Calculated properties

Crystal & Space group & Functional & Result \\
\hline
SnLiRbCl$_4$ & P2$_1$/m & r2SCAN+rVV10 shifted to the HSE06 gap & n$_∞$ 1.83; clamped-ion dielectric permittivity ε(∞) 3.35; refractive index at 589 nm 1.88; zero-frequency electronic birefringence Δn(0) 0.046; Δn at 589 nm 0.047; Abbe's number 23 \\
CmSiS$_3$ & P2$_1$/c & r2SCAN shifted to the HSE06 gap & n$_∞$ 2.46; clamped-ion dielectric permittivity ε(∞) 6.07; refractive index at 589 nm 2.57; zero-frequency electronic birefringence Δn(0) 0.016; Δn at 589 nm 0.018; Abbe's number 17 \\
PuPb$_2$NaBr$_8$ & P$\bar{1}$ & r2SCAN+rVV10 shifted to the HSE06 gap & n$_∞$ 1.89; clamped-ion dielectric permittivity ε(∞) 3.56; refractive index at 589 nm 1.93; zero-frequency electronic birefringence Δn(0) 0.024; Δn at 589 nm 0.025; Abbe's number 30 \\
CoCrV4O12 & P1 & r2SCAN+U shifted to the HSE06 gap & n$_∞$ 2.23; clamped-ion dielectric permittivity ε(∞) 4.97; refractive index at 589 nm 2.38; zero-frequency electronic birefringence Δn(0) 0.165; Δn at 589 nm 0.366; direct absorption edge (α = 1 μm⁻¹) 1.65 eV \\
Cu$_2$BaS$_2$ & Fddd & r2SCAN shifted to the HSE06 gap & n$_∞$ 2.71; clamped-ion dielectric permittivity ε(∞) 7.36; refractive index at 589 nm 3.13; zero-frequency electronic birefringence Δn(0) 0.186; Δn at 589 nm 0.356; direct absorption edge (α = 1 μm⁻¹) 2.17 eV \\
AsSeS & P2$_1$ & r2SCAN+rVV10 shifted to the HSE06 gap & n$_∞$ 2.70; clamped-ion dielectric permittivity ε(∞) 7.28; refractive index at 589 nm 3.08; zero-frequency electronic birefringence Δn(0) 0.207; Δn at 589 nm 0.382; direct absorption edge (α = 1 μm⁻¹) 2.28 eV \\
BiLa$_2$O$_5$ & C2 & r2SCAN shifted to the HSE06 gap & n$_∞$ 2.12; clamped-ion dielectric permittivity ε(∞) 4.51; refractive index at 589 nm 2.24; zero-frequency electronic birefringence Δn(0) 0.051; Δn at 589 nm 0.039; direct absorption edge (α = 1 μm⁻¹) 2.56 eV \\
C18H12F3NO3 & P-1 & r2SCAN+rVV10 shifted to the HSE06 gap & n$_∞$ 1.79; clamped-ion dielectric permittivity ε(∞) 3.20; refractive index at 589 nm 1.87; zero-frequency electronic birefringence Δn(0) 0.395; Δn at 589 nm 0.517; Abbe's number 11 \\
Sr3Al4O9 & P-1 & r2SCAN shifted to the HSE06 gap & n$_∞$ 1.65; clamped-ion dielectric permittivity ε(∞) 2.72; refractive index at 589 nm 1.67; zero-frequency electronic birefringence Δn(0) 0.011; Δn at 589 nm 0.012; Abbe's number 56 \\
NaCdSbS3 & C2/c & r2SCAN shifted to the HSE06 gap & n$_∞$ 2.56; clamped-ion dielectric permittivity ε(∞) 6.55; refractive index at 589 nm 2.80; zero-frequency electronic birefringence Δn(0) 0.110; Δn at 589 nm 0.145; direct absorption edge (α = 1 μm⁻¹) 2.68 eV \\
PuCoF$_5$ & C2/c & r2SCAN+U shifted to the HSE06 gap & n$_∞$ 1.51; clamped-ion dielectric permittivity ε(∞) 2.27; refractive index at 589 nm 1.52; zero-frequency electronic birefringence Δn(0) 0.033; Δn at 589 nm 0.035; Abbe's number 70 \\
C$_{16}$H$_{12}$ClNOS & P$\bar{1}$ & r2SCAN+rVV10 shifted to the HSE06 gap & n$_∞$ 1.82; clamped-ion dielectric permittivity ε(∞) 3.33; refractive index at 589 nm 1.88; zero-frequency electronic birefringence Δn(0) 0.340; Δn at 589 nm 0.387; Abbe's number 20 \\
ZrThSr$_2$N$_4$ & P2/m & r2SCAN shifted to the HSE06 gap & n$_∞$ 2.76; clamped-ion dielectric permittivity ε(∞) 7.60; refractive index at 589 nm 2.97; zero-frequency electronic birefringence Δn(0) 0.253; Δn at 589 nm 0.297; direct absorption edge (α = 1 μm⁻¹) 1.08 eV \\
KCaHF2 & P4/mmm & r2SCAN shifted to the HSE06 gap & n$_∞$ 1.49; clamped-ion dielectric permittivity ε(∞) 2.22; refractive index at 589 nm 1.50; zero-frequency electronic birefringence Δn(0) 0.007; Δn at 589 nm 0.007; Abbe's number 44 \\
zircon-type YAsO4 & I41/amd & r2SCAN shifted to the HSE06 gap & n$_∞$ 1.79; clamped-ion dielectric permittivity ε(∞) 3.20; refractive index at 589 nm 1.81; zero-frequency electronic birefringence Δn(0) 0.091; Δn at 589 nm 0.094; Abbe's number 57 \\
C$_{13}$H$_{12}$F$_3$NO$_2$ & P2$_1$ & r2SCAN+rVV10 shifted to the HSE06 gap & n$_∞$ 1.68; clamped-ion dielectric permittivity ε(∞) 2.84; refractive index at 589 nm 1.72; zero-frequency electronic birefringence Δn(0) 0.221; Δn at 589 nm 0.266; Abbe's number 23 \\
K$_3$CrCO$_7$P & P2$_1$/m & r2SCAN+U shifted to the HSE06 gap & n$_∞$ 1.58; clamped-ion dielectric permittivity ε(∞) 2.51; refractive index at 589 nm 1.60; zero-frequency electronic birefringence Δn(0) 0.059; Δn at 589 nm 0.061; Abbe's number 67 \\
C$_{11}$H$_{11}$Br$_2$N$_2$Sb & P2$_1$/m & r2SCAN+rVV10 shifted to the HSE06 gap & n$_∞$ 1.94; clamped-ion dielectric permittivity ε(∞) 3.78; refractive index at 589 nm 2.04; zero-frequency electronic birefringence Δn(0) 0.484; Δn at 589 nm 0.588; Abbe's number 12 \\
KSrMnO4 & P212121 & r2SCAN+U shifted to the HSE06 gap & n$_∞$ 1.90; clamped-ion dielectric permittivity ε(∞) 3.60; refractive index at 589 nm 1.96; zero-frequency electronic birefringence Δn(0) 0.021; Δn at 589 nm 0.028; Abbe's number 20 \\
IrBaLiF$_6$ & P312 & r2SCAN shifted to the HSE06 gap & n$_∞$ 1.54; clamped-ion dielectric permittivity ε(∞) 2.36; refractive index at 589 nm 1.55; zero-frequency electronic birefringence Δn(0) 0.005; Δn at 589 nm 0.005; Abbe's number 71 \\
Nb$_2$MnS$_6$ & C2/m & r2SCAN+rVV10 shifted to the HSE06 gap & n$_∞$ 4.48; clamped-ion dielectric permittivity ε(∞) 20.1; refractive index at 589 nm 3.43; zero-frequency electronic birefringence Δn(0) 2.732; Δn at 589 nm 1.335; direct absorption edge (α = 1 μm⁻¹) 0.45 eV \\
V$_2$CaRb$_3$F$_9$ & P$\bar{3}$m1 & r2SCAN+U shifted to the HSE06 gap & n$_∞$ 1.51; clamped-ion dielectric permittivity ε(∞) 2.28; refractive index at 589 nm 1.52; zero-frequency electronic birefringence Δn(0) 0.001; Δn at 589 nm 0.001; Abbe's number 75 \\
NaLi3SiO4 & I41/a & r2SCAN shifted to the HSE06 gap & n$_∞$ 1.56; clamped-ion dielectric permittivity ε(∞) 2.44; refractive index at 589 nm 1.58; zero-frequency electronic birefringence Δn(0) 0.008; Δn at 589 nm 0.008; Abbe's number 66 \\
Fe$_{12}$O$_{13}$ & P1 & r2SCAN+U shifted to the HSE06 gap & n$_∞$ 2.27; clamped-ion dielectric permittivity ε(∞) 5.14; refractive index at 589 nm 2.52; zero-frequency electronic birefringence Δn(0) 0.073; Δn at 589 nm 0.294; direct absorption edge (α = 1 μm⁻¹) 1.89 eV \\
Ba2CaCr2O6 & I4/mmm & r2SCAN+U shifted to the HSE06 gap & n$_∞$ 2.10; clamped-ion dielectric permittivity ε(∞) 4.43; refractive index at 589 nm 2.34; zero-frequency electronic birefringence Δn(0) 0.125; Δn at 589 nm 0.380; direct absorption edge (α = 1 μm⁻¹) 2.17 eV \\
Pu$_2$Cs$_3$Br$_9$ & P$\bar{3}$m1 & r2SCAN+rVV10 shifted to the HSE06 gap & n$_∞$ 1.74; clamped-ion dielectric permittivity ε(∞) 3.04; refractive index at 589 nm 1.77; zero-frequency electronic birefringence Δn(0) 0.006; Δn at 589 nm 0.007; Abbe's number 38 \\
Ba5B4O10F2 & C2/c & r2SCAN shifted to the HSE06 gap & n$_∞$ 1.70; clamped-ion dielectric permittivity ε(∞) 2.88; refractive index at 589 nm 1.71; zero-frequency electronic birefringence Δn(0) 0.023; Δn at 589 nm 0.024; Abbe's number 62 \\
NpScYO$_6$ & P$\bar{3}$1c & r2SCAN shifted to the HSE06 gap & n$_∞$ 2.06; clamped-ion dielectric permittivity ε(∞) 4.22; refractive index at 589 nm 2.11; zero-frequency electronic birefringence Δn(0) 0.157; Δn at 589 nm 0.172; Abbe's number 29 \\
Sr$_2$CmRuO$_6$ & P2$_1$/c & r2SCAN shifted to the HSE06 gap & n$_∞$ 2.54; clamped-ion dielectric permittivity ε(∞) 6.47; refractive index at 589 nm 2.72; zero-frequency electronic birefringence Δn(0) 0.023; Δn at 589 nm 0.144; direct absorption edge (α = 1 μm⁻¹) 1.72 eV \\
RhLiCl$_4$ & P2/m & r2SCAN+rVV10 shifted to the HSE06 gap & n$_∞$ 2.12; clamped-ion dielectric permittivity ε(∞) 4.48; refractive index at 589 nm 2.22; zero-frequency electronic birefringence Δn(0) 0.137; Δn at 589 nm 0.150; Abbe's number 12 \\
Sr$_2$As$_2$S$_5$ & Pca2$_1$ & r2SCAN shifted to the HSE06 gap & n$_∞$ 2.58; clamped-ion dielectric permittivity ε(∞) 6.65; refractive index at 589 nm 3.00; zero-frequency electronic birefringence Δn(0) 0.072; Δn at 589 nm 0.320; direct absorption edge (α = 1 μm⁻¹) 2.05 eV \\
CsMnBr3 & P63/mmc & r2SCAN+U+rVV10 shifted to the HSE06 gap & n$_∞$ 1.84; clamped-ion dielectric permittivity ε(∞) 3.39; refractive index at 589 nm 1.88; zero-frequency electronic birefringence Δn(0) 0.016; Δn at 589 nm 0.017; Abbe's number 32 \\